First-principles data

Compound	Space group	Functional	Electronic density of states near the Fermi level (within about 0.4 eV) [states/eV per atom]
NbTaB4	Cmmm, No. 65	HSE	0.270